DFT results

With LDA on r2SCAN+rVV10 geometries, we obtain for the (10-10) 180° domain wall in wurtzite CuBr (zigzag polarity inversion boundary (IDB*)) (remark: not checked against measurements; the functionals may have ended in unlike forms of the wall; a lower form on the path isn't counted) a wall energy of -24.1 mJ/m².